r²SCAN on r²SCAN+rVV10 geometries gives a Cl atom (bonded to Ta, and to Ta of the surface; one of 4 alike) of intact adsorbed TaCl5 on adsorbate-free cubic-phase TaN(100) with structural distortion (coverage = 0.65/nm2) (remark: the thin slab distorts; the surface is metastable, as it has a lower form) a ground-state partial charge on Cl from Bader analysis of -0.63 e, a Bader charge of Cl with the core hole (hole charge included) of -0.03 e, an increase in the adsorbate's Bader electron population with the core hole (an overestimate of the charge transfer) of 0.63 and a difference between the highest and lowest initial-state Cl 2p3/2 shifts of like atoms of 0.30 eV.
r²SCAN on r²SCAN+rVV10 geometries gives a surface Rh atom (bonded to 9 Rh, and to O of the adsorbate; 0.1 Å above the adsorbate-free surface's top heavy atom) beside intact adsorbed WOCl4 on bare Rh(111) (coverage 1.01 per nm²) (remark: partly dissociated, with a bond stretched by over 18%; at best metastable, as a reacted form is lower) a ground-state partial charge on Rh from Bader analysis of 0.12 e and a Bader charge of Rh with the core hole (hole charge included) of -0.01 e.
PW6B95-D3(BJ) on a saddle from the learned potential OrbMol-v2 predicts that the gas-phase protolysis Ti(N(CH3)2)3Cp + HCl → Ti(N(CH3)2)3Cl + CpH (remark: not checked against measurements; DFT didn't confirm this saddle) has an electronic energy of the singlet transition state relative to the separated reactants of 93.2 kJ mol⁻¹.
HSE gives a Pd interstitial defect in ordered In0.25Al0.75As (P-43m) (ordered alloy) (remark: a lower state may be missing; less sure for a partly filled d or f shell; a charge may not be stable; this method missed its lab check) a (+1/0) CTL above the VBM of 0.08 eV and a donor ionization energy (+1/0) of 2.07 eV.
harmonic transition-state theory on r²SCAN+rVV10//rev-vdW-DF2 gives CNH2* → CNH* + H* on the Al-terminated D0₂₃ ZrAl3(110) surface (remark: the same calculation in rev-vdW-DF2 missed its lab check on barriers) a log10 k_fwd (s⁻¹) at 200 °C of 1.7, a log10 k_fwd (s⁻¹) at 300 °C of 3.6, a log10 k_fwd (s⁻¹) at 400 °C of 4.9 and a log10 k_b (s⁻¹ per site, unit coverages) at 300 °C of 3.6.
B2GP-PLYP-D3(BJ)//ωB97X-D3(BJ) gives the gas-phase ion-pair formation e⁻ + TiCl3(hfac) → TiCl2(hfac)⁺ + Cl⁻ + e⁻ (hfac: hexafluoroacetylacetonato) (remark: not checked against measurements) a thermochemical threshold at 0 K of 7.38 eV.
BEEF-vdW on rev-vdW-DF2 geometries predicts that an ordered monolayer of the sulfonic acid C6H6O3S (R-SO3H → RSO3* + H*, R = phenyl, H* on a surface anion) on pristine (0001) surface of hexagonal La2O3 (2.99 × 10¹⁴ molecules/cm², 2 per cell) (remark: this kind of calculation missed its lab check; such changes were mostly too negative; includes a rearrangement of the surface) has a work function shift relative to the uncoated surface, from the vacuum potential step in the absence of band bending of -1.58 eV.
DD-PBE0 on HSE06 geometries gives Li replacing Mg in MgO (charge +1, spin 1, about Cs symmetry, nucleus: O with 6 Mg at 2.06 to 2.13 Å, 2.95 Å from the atom with the most spin, mean of 2 alike) (remark: HSE06, which gave the structure, may spread the hole too far) a ¹⁷O hyperfine coupling (A_xx + A_yy + A_zz)/3 of -0.99 MHz, a uniaxial hyperfine constant b of the oxygen-17 nucleus (A∥ = a + 2b) of -2.63 MHz, a ¹⁷O quadrupolar coupling constant C_Q of -0.78 MHz and a Voronoi atomic spin population ρ of 0.028 electrons.
GGA-PBEsol gives atomic Br_ads on the (0001) face of Ru (P6_3/mmc) (Br in a mid-terrace hcp site, bound to 3 terrace Ru atoms, one Br per 8.1 Å of step, close-packed A step (square microfacet), unreconstructed vicinal (01-19) surface, alternating A and B steps, mean terrace width 10.5 Å) a z − z(unrelaxed terrace) of 1.97 Å and a closest Br-Ru contact of 2.54 Å.
r²SCAN predicts that an O atom (bonded to 2 In, 1 Ga and 1 Zn; 3.81 Å from the defect) at interstitial H (charge +1; as a hydroxyl; nearest metals Ga at 2.4 Å, Zn at 2.4 Å, Ga at 2.9 Å, Zn at 3.0 Å and In at 3.3 Å) in amorphous In-Ga-Zn oxide (In:Ga:Zn = 2:1:2) (remark: not checked against measurements; a learned potential made the glass; without the cell's charged background, about 0.2 eV higher per unit of positive charge; with the core hole its sign may differ) has an initial-state O 1s binding energy relative to the average for oxygen in the defect-free film of 0.04 eV and an initial-state O 1s core-level shift (CLS) from the same atom's binding energy in the pristine structure of 0.09 eV.
r²SCAN+rVV10 gives one O atom on free-standing graphene with a six-atom hole (one ring) whose 6 rim atoms each carry one F (at the transition state for passing through) an absolute height relative to the sheet midplane of 0.82 Å, a Bader charge q on the O atom of -1.16 e, a local moment of O in the PAW sphere of 0.00 μ_B, a minimum guest-to-sheet oxygen–carbon distance r_min of 1.23 Å, a maximal single-atom displacement in the host sheet of 0.96 Å and a membrane deformation energy of 4.46 eV.
GGA-PBEsol gives the band of the antisymmetric W-Cl stretch of Cl bonded to Mo and W (one mode per cell) at the reacting site before the step WCl4* → WCl3* + Cl* (earlier: WCl5 dissociates at its bond to Cl) on pristine Mo(110) slab (computational cell 1.1 nm² in area) a ⟨d⟩ of the stretching bonds of 2.378 Å.
DD-PBE0 on HSE06 geometries gives a pair made of a P-on-In antisite and a P-on-In antisite in InP (charge -1, spin 1/2, about C1 symmetry, nucleus: In with 4 P at 2.55 to 2.58 Å, 4.41 Å from the atom with the most spin) (remark: this charge is never the stable one; the isotropic part lacks core polarization) a ¹¹⁵In isotropic hyperfine constant of 127 MHz and an anisotropic ¹¹⁵In hyperfine interaction constant b (A∥ = a + 2b) of 7.66 MHz.
harmonic transition-state theory on rev-vdW-DF2 predicts that the surface reaction H2O(ads) + I(ads) → HI(ads) + OH(ads) on Si/Ti-terminated Ti5Si3(0001) (remark: this method missed its lab check on barriers; the program warned about an electronic state; only an estimate, as no saddle converged) has a log10 of the forward rate coefficient in s⁻¹ per surface site at 200 °C, for unit coverages of the reactants of -1.1, a log10 of the forward rate coefficient in s⁻¹ per surface site at 300 °C, for unit coverages of the reactants of 1.3, a log10 of the forward rate coefficient in s⁻¹ per surface site at 400 °C, for unit coverages of the reactants of 3.0 and a log10 k_b (s⁻¹ per site, unit coverages) at 300 °C of 6.1.
HSE predicts that a pair made of Sc replacing Zr and Ga replacing Zr in monoclinic ZrO2 (charge -1, spin 1/2, about C1 symmetry, nucleus: O with 1 Ga at 2.11 Å, 1 Zr at 2.28 Å and 1 Sc at 2.29 Å, with the most spin) (remark: this charge is never the stable one) has a ¹⁷O hyperfine coupling (A_xx + A_yy + A_zz)/3 of -47.9 MHz, a uniaxial hyperfine constant b of the oxygen-17 nucleus (A∥ = a + 2b) of -131 MHz, a ¹⁷O quadrupolar coupling constant C_Q of -14.9 MHz, an asymmetry parameter of the electric-field-gradient (EFG) tensor of 0.29, a Voronoi atomic spin population ρ of 0.909 electrons and a PAW-sphere s spin population of the atom of 0.013 electrons.
HSE predicts that H interstitial in amorphous In-Ga-Zn-O (In:Ga:Zn = 10:1:1) (realization no. 2 of the 177-atom cell) (remark: a learned potential made the glass; the activation energy is too high, to judge by measurements) has a long-range migration barrier from the lowest-energy site, charge state +1 of 1.50 eV.